Calculated properties

monoclinic ordered Al0.5In1.5NP [Cm] by DFT-r2SCAN (remark: doubtful: it includes the strain energy of another functional's geometry) -> energy of mixing ΔE_mix (reference states: In2NP and Al2NP, both in space group Pmc21) 43.94 meV per atom